Within r2SCAN+rVV10, rhombohedral S1 Te1 Ti1 in No. 166 is found to have an average DOS within approximately ±0.2 eV of the Fermi level of 0.368 states/eV per atom.

Within LDA, tetragonal Ag4 Sr1(100) surface in No. 139 (6.4 Å film) (remark: doubtful) is found to have an average DOS within approximately ±0.2 eV of the Fermi level of 0.379 states/eV per atom.

Within GAM, the (110) surface of NbRu2RhAl2 in P4mm (4.3 Å film) is found to have an average DOS within approximately ±0.2 eV of the Fermi level of 0.928 states/eV per atom.

Within r2SCAN, the (001) surface of Zr2CrN3 in Immm (9.3 Å film) is found to have an average DOS within approximately ±0.2 eV of the Fermi level of 0.283 states/eV per atom, a spin polarization P close to the Fermi level of 25.11 % and a largest local spin magnetic moment μ_spin of 2.577 Bohr magnetons.